DFT results

With DFT (PBEsol), we obtain for a substitutional Zn impurity at the Co site in B20 CoSi in P2<sub>1</sub>3 (remark: not checked against measurements) a change in defect formation energy at -1.5% volumetric strain under hydrostatic deformation of 123 meV, a change in defect formation energy at +1.5% volumetric strain under hydrostatic deformation of -120 meV, a ΔE<sub>f</sub> at -2% biaxial strain in the (001) plane of 202 meV, a ΔE<sub>f</sub> at +2% biaxial strain in the (001) plane of -189 meV, a ΔE^f (σ ∥ [100], ε = -1%) of 36 meV and a ΔE^f (σ ∥ [100], ε = +1%) of -35 meV.

With LAK on r2SCAN geometries, we obtain for an O atom (neighbours Ga at 1.88 Å (which has 4 O), Zn at 1.98 Å (4 O), Zn at 2.12 Å (3 O), In at 2.29 Å (6 O); 2.55 Å from the defect) at an O vacancy holding two H (charge 0; as two H on metals; the missing O was bonded to 1 In, 1 Ga and 2 Zn; nearest metals Ga at 1.9 Å, Zn at 2.1 Å, Zn at 2.1 Å, In at 2.4 Å and Zn at 3.3 Å) in amorphous 2:1:3 indium-gallium-zinc oxide (remark: such values missed their lab check; a learned potential made the glass) a ¹⁷O quadrupole coupling C_Q (eQV_zz/h) of 3.36 MHz and an EFG asymmetry parameter η of 0.86.

Calculations on a substitutional W impurity at the B site in zinc-blende BP in F-43m (charge state +1, 2 unpaired electrons, free-carrier scattering neglected, defect concentration 1 × 10²⁰ cm⁻³) with HSE06 (partly with r2SCAN force constants) + T-matrix and Boltzmann transport (remark: the same calculation in r2SCAN missed its lab check on dopants that give free carriers; leaves out scattering by the defect's spin or reorientation; from a small supercell, whose images affect the defect strongly) yield a ⟨τ<sub>ph</sub>-def⁻¹⟩ at 1.5 THz of 2.4 ns⁻¹, a ⟨τ<sub>ph</sub>-def⁻¹⟩ at 2 THz of 20 ns⁻¹, a ⟨τ<sub>ph</sub>-def⁻¹⟩ at 3 THz of 360 ns⁻¹, a ⟨τ<sub>ph</sub>-def⁻¹⟩ at 4 THz of 49 ns⁻¹, a ⟨τ<sub>ph</sub>-def⁻¹⟩ at 6 THz of 110 ns⁻¹ and a ⟨τ<sub>ph</sub>-def⁻¹⟩ at 8 THz of 180 ns⁻¹.

With BEEF-vdW on rev-vdW-DF2 geometries, we obtain for an ordered monolayer of the sulfonic acid C12H26O3S (R-SO3H → RSO3* + H*, R = dodecyl, H* on a surface anion) on bare α-Al2O3(0001) (remark: this kind of calculation missed its lab check) a coverage Γ of lowest E per molecule (tested at 2.56, 3.41 and 5.11) of 3.41 molecules/nm².

With r2SCAN+rVV10, we obtain for the reaction O-H* + SiHCl3 → O-SiCl3* + H2 on methylated a-SiO<sub>2</sub> slab modeling SiOCH, bearing 2.8 Si-CH<sub>3</sub> groups and 1.4 OH groups per nm² (in-plane cell area 1.45 nm²) (remark: one patch of a glass that a learned potential made; the slab may have a lower form) a final-state (FS) bond length of the new Si–O bond of 1.60 Å.

With HSE06 on r2SCAN geometries, we obtain for an In atom (neighbours O at 2.11, 2.15, 2.16 and 2.17 Å; nearest metal Zn at 3.00 Å; 1.97 Å from the defect) with the most spin in its sphere at an O vacancy (charge +1; the missing O was bonded to 2 In and 2 Zn; nearest metals In at 2.0 Å, Zn at 2.3 Å, Zn at 2.5 Å, In at 2.7 Å and Zn at 3.2 Å) in amorphous In-Zn oxide (In:Zn = 1:2) (remark: a learned potential made the glass; it may ionize in a larger cell; this form is never the stable one in HSE06) a N<sub>s</sub>↑ − N<sub>s</sub>↓ in the atom's PAW sphere of 0.078 electrons, an atomic p spin population (PAW sphere) of 0.060 electrons and a n<sub>d</sub>↑ − n<sub>d</sub>↓ in the atom's PAW sphere of 0.014 electrons.

With r2SCAN-D4//ωB97X-D3(BJ), we obtain for the gas-phase ion-pair formation e⁻ + B(allyl)Me2 → B(allyl)Me⁺ + CH3⁻ + e⁻ (remark: not checked against measurements) a 0 K thermochemical limit for the reaction of 10.15 eV.

With CCSD(T)//ωB97X-D3(BJ), we obtain for the gas-phase dissociative ionization e⁻ + POCl2 → POCl⁺ + Cl + 2 e⁻ (remark: not checked against measurements) a 0 K thermochemical limit for the reaction of 12.57 eV.

With PBE0-D3(BJ)/SMD//B3LYP-D4, we obtain for Si–H bond cleavage by aqueous HF in Si(OSiH<sub>3</sub>)<sub>3</sub>-H (a cluster model of the native oxide on Si) (3 extra explicit H2O, [etchant] = 1 M, associative pathway) (remark: this method missed its lab check) a Gibbs free energy of activation ΔG‡ at 25 °C for the greatest climb from the reactants or any previously reached minimum of 79.4 kJ/mol and a log10 of the per-bond transition state theory rate in s⁻¹ at 25 °C in 1 M etchant of -1.1.

Calculations on CH<sub>2</sub>C(O)CHC/Mo(110) with optB88-vdW//rev-vdW-DF2 (remark: the same calculation in rev-vdW-DF2 missed its lab check) yield a formation energy relative to CH<sub>4</sub>(g), H<sub>2</sub>O(g) and H<sub>2</sub>(g) of 2.46 eV.

Calculations on the etch step (*N)2(*NH)SnF + HF(g) → (*N)2SnF2···*NH2 (HF adding across the Sn-N back bond (to *NH); Sn in place of the reacting Si atom) on (0001)-oriented β-Si<sub>3</sub>N<sub>4</sub> covered by NH<sub>2</sub> and NH species at respective areal densities of 6.0 and 6.0 per nm² (A<sub>cell</sub> = 1.50 nm²) with r2SCAN+rVV10 yield an equilibrium length of the product's new Sn-F bond of 2.00 Å and an equilibrium length of the product's new N-H bond of 1.04 Å.

With rev-vdW-DF2, we obtain for acac_ad + H<sub>2</sub>O_ad → Hacac_ad + OH_ad on the (111) surface of Ir (Hacac: acetylacetone (enol), acac: acetylacetonate) an O-H bond length in the transition state (breaking bond) of 1.35 Å, an O–H distance in the transition state, forming bond of 1.13 Å, an abs(ν<sub>imag</sub>) at the TS, rigid slab of 375 cm-1, a total net Bader charge of the adsorbed species in the TS geometry of -0.70 e and a ZPE difference between transition state and initial state of -0.06 eV.

With HSE06-D3(BJ)//r2SCAN+rVV10 with a CCSD(T) cluster correction, we obtain for the etch step (*Ge)2(*GeH)GeH + HF(g) + H2O(g) → (*Ge)2(*GeH)GeF + H2(g) + H2O(g) (HF replacing H, with H2O as the proton's relay) on germanium (100) surface in the 2×1 reconstruction with one hydrogen atom at each end of every dimer (A<sub>cell</sub> = 1.28 nm²) (remark: not checked against measurements) an energy of co-adsorption of both molecules prior to reaction (exothermic negative) of -0.65 eV, a relative energy of the separated products (separated reactants = 0) of -0.22 eV, an energy change on forming the adsorbed products from the separated reactants of -0.68 eV and an E<sub>des</sub> (both gaseous products together) of 0.46 eV.

With transition-state theory on PBE0-D3(BJ) on r2SCAN+rVV10 geometries, we obtain for one H2O molecule in silicon-rich hydrogenated amorphous silicon nitride (SiN:H) with 13% H (modelled as Si52N56H16) (remark: not checked against measurements; the glass is a bond-switching model; for the intact gas, which may also react with the glass; may be too low, as a cell with no path isn't counted; uncertain by an order of magnitude or more; a real film may be far more permeable) a log10 of the permeability in mol/(m s Pa) (dilute gas, 200 °C, median from one cell) of -61.4 and a log10 of the permeability in mol/(m s Pa) (dilute gas, 400 °C, median from one cell) of -48.1.

With DFT (r2SCAN), we obtain for 6.25 cat.% Al-doped tetragonal ZrO<sub>2</sub> (P42/nmc) with 1.56% compensating plus 1.56% uncompensated vacancies on the O sites (cell and ions relaxed to zero stress, single Zr<sub>30</sub>Al<sub>2</sub>O<sub>62</sub> SQS cell) (remark: not checked against measurements) a minimum pseudocubic lattice parameter of 5.067 Å, an intermediate pseudocubic lattice constant of 5.071 Å and a largest pseudocubic lattice parameter of 5.207 Å.

Calculations on tetragonal HfO<sub>2</sub>:Y,Ta (P42/nmc, 12.5% Y and 12.5% Ta relative to all cations) (cell and ions relaxed to zero stress, single Hf<sub>24</sub>Y<sub>4</sub>Ta<sub>4</sub>O<sub>64</sub> SQS cell) with DFT (LDA) (remark: not checked against measurements; the tetragonal cell is distorted, and is tetragonal only on average) yield a direction-averaged optical permittivity of 5.22.

Calculations on SiH<sub>3</sub>Cl adsorbed on the clean, buckled-dimer Si(100)-p(2×2) surface (molecularly adsorbed at 0.85 per nm²) with r2SCAN+rVV10 (remark: at best metastable, as a reacted form is lower in r2SCAN+rVV10) yield a net Bader charge of the adsorbate of 0.01 e and a vacuum-level change caused by the adsorbate of -0.53 eV.

With RPBE on rescaled r2SCAN geometries, we obtain for H trapped at a vacancy of Si in NiSi in Pnma (H next to 3 Ni) (remark: not checked against measurements) a binding energy of interstitial hydrogen to the vacancy excluding ZPE (positive for attraction) of 1.12 eV and an energy released when the vacancy captures an interstitial H atom (positive if exothermic, with r²SCAN zero-point correction) of 1.11 eV.

With r2SCAN+rVV10//rev-vdW-DF2, we obtain for CH<sub>3</sub>CNHCH<sub>2</sub>* → CH<sub>3</sub>CNHCH* + H* on Ru(10-15) (remark: not checked against measurements) a ΔE of reaction with adsorbates at infinite separation of -0.37 eV.

Calculations on pseudomorphic Nb on Pt(110) (1 monolayer) with r2SCAN+rVV10 (remark: the program warned about an electronic state; the slab's magnetism may be an artefact) yield a WF of 3.74 eV, a shortest bond from the contact layer to a substrate Pt atom of 2.64 Å, a first-layer Bader charge per atom of 1.05 e, a layer-resolved Hirshfeld spin moment per atom of the top layer, absolute value of 0.72 μB and a top-layer d-band center, ε<sub>d</sub> − E<sub>F</sub> of 0.11 eV.

With r2SCAN+SOC + Boltzmann transport with a constant mean free path, we obtain for Hf2Ni3Si4 in Cmce (r2SCAN structure, axes a < c < b) (remark: the same calculation in r2SCAN missed its lab check; so anisotropic that a polycrystal's value can lie far from the mean) a Hall carrier concentration n<sub>H</sub> at 295 K (from the magnitude of the mean R<sub>H</sub>) of 2.04 ×10²² cm⁻³ and a μ<sub>H</sub>/λ at 295 K (mean free path λ in nm) of 1.50 cm²/(V s).

With r2SCAN+rVV10, we obtain for a short-circuited VN(111)/HfO<sub>2</sub>(001)/VN(111) capacitor with a polar Pca2_1 film and V-terminated electrodes (film thickness 8 cation planes, misfit strain taken up by rock-salt VN, sharp interfaces, no domain walls, P measured from cubic fluorite) (remark: this method missed its lab check; includes any change in the interface's bonding) a switching-induced shift of the electron injection barrier (P away from minus toward the electrode) of -0.33 eV, a switching-induced shift of the electron injection barrier, extrapolated to a thick film (P away from minus toward the electrode) of -0.30 eV and an eff. screening length of -0.025 Å.

With DFT (PBEsol), we obtain for ZrSi<sub>2</sub> in Cmcm (structure optimized with r2SCAN, axes chosen so that b > a > c) a (ρ₀λ)_a, constant mean free path of 21.4 ×10⁻¹⁶ Ω m², a (ρ₀λ)_b, constant mean free path of 38.3 ×10⁻¹⁶ Ω m², a ρλ along the c axis at constant λ of 18.1 ×10⁻¹⁶ Ω m² and a ρ<sub>0λ</sub> from the directionally averaged conductivity in the constant-mean-free-path approximation of 23.4 ×10⁻¹⁶ Ω m².

With optB88-vdW//rev-vdW-DF2, we obtain for the reaction H2* → 2 H* on N/Ti-terminated TiN(100) (remark: not checked against measurements) a ΔE of reaction with adsorbates at infinite separation of 0.51 eV.

With PBE0-D3(BJ)/SMD//B3LYP-D4, we obtain for the transformation of CH<sub>3</sub>C(O)OOH plus GeH(SiH<sub>3</sub>)<sub>3</sub> into CH<sub>3</sub>COOH plus GeH(SiH<sub>3</sub>)<sub>2</sub>(OSiH<sub>3</sub>) under aqueous conditions (in pure water, 1 M undissociated molecules, continuum solvation only) (remark: checked against only a few measurements) a reaction Gibbs energy Δ<sub>r</sub>G at 25 °C of -390.5 kJ/mol.

Calculations on the Si-Li pair (Si<sub>Ga</sub>–Li<sub>Zn</sub>) in ZnGaInO<sub>4</sub> in P2/m (Ga and Zn ordered in rows, charge +1, spin 1/2, about C1 symmetry, nucleus: O with 1 Ga at 1.92 Å, 1 Li at 2.02 Å and 1 Zn at 2.03 Å, with the most spin) with r2SCAN on HSE06 geometries yield an oxygen-17 quadrupole coupling constant (QCC) of -11.7 MHz and a ∫(ρ↑ − ρ↓) dV over the atom's Voronoi cell of 0.750 electrons.

With RPBE ΔSCF on r2SCAN+rVV10 geometries, we obtain for a surface Ru atom (bonded to 6 Al and 4 Ru, and to N and Ta of the adsorbate; 0.3 Å above the adsorbate-free surface's top heavy atom; one of 2 alike) beside reacted Ta(NMe2)5 (split into C8H24N4Ta (on Al and Ru), C2H5N (on Al and Ru) and H (on Ru)) on bare RuAl (110) substrate (adsorbate coverage of 1.00 per nm²) (remark: its lab check passed, but had no case like this; other products may be lower) a ΔE<sub>B</sub>(Ru 3d5/2) relative to the substrate line of 0.46 eV.

Calculations on gaseous MgCl(OMe) (name: chloro(methoxo)magnesium) with ωB97X-D3(BJ) yield a zero-point vibrational energy (ZPVE) of 1.165 eV, a smallest harmonic wavenumber of 68 cm-1 and a highest harmonic vibrational frequency of 3053 cm-1.

Calculations on the polar Pca2₁ phase of Hf<sub>0.5</sub>Zr<sub>0.5</sub>O<sub>2</sub> with 6.25 cat.% Ge (film constrained in plane to the (111) net of the polar phase, biaxially strained by -2%, own lowest-energy orientation, alloy modeled by one Hf<sub>15</sub>Zr<sub>15</sub>Ge<sub>2</sub>O<sub>64</sub> SQS) with HSE06 on r2SCAN+rVV10 geometries (remark: not checked against measurements) yield a relative energy (polar Pca2_1 film = 0) of 0.0 meV per formula unit.

With ωB97X-D3(BJ), we obtain for gaseous TaPhF4 (name: tetrafluoro(phenyl)tantalum) a distance from central Ta to ligand C of 2.122 Å, a shortest centre–ligand Ta–F bond distance of 1.863 Å, a max. central atom-ligand distance d(Ta-F) of 1.884 Å, a smallest ∠(C–Ta–F) of 90 degrees, a largest ∠C–Ta–F of 115 degrees and a smallest F–Ta–F bond angle of 90 degrees.

Calculations on gas-phase negative ion formation via e⁻ + AsClBr<sub>2</sub> → AsClBr⁻ + Br with CCSD(T)//ωB97X-D3(BJ) (remark: not checked against measurements; a ground state's spin is unsure) yield a 0 K thermochemical limit for the reaction of 0.63 eV.

With PBEsol+SOC + Landauer transport, we obtain for the antiphase boundary on (0 1 1) with displacement vector 1/2[1 0 0] in fluorite PtAl2 (remark: the same calculation in r2SCAN missed its lab check on pure metals' clean boundaries) a resistance–area product (RA) of 0.919 fΩ m², an average electron reflection coefficient of 44.0 % and a Landauer G/A of 0.4790 ×10¹⁵ S/m².